DFT results

crystal, symmetry, case, theory, conduction band minimum below the vacuum level [eV]
Al3PAs2, Imm2, "(010) surface plane, 6.0 Å thick", HSE06@PBE, 4.8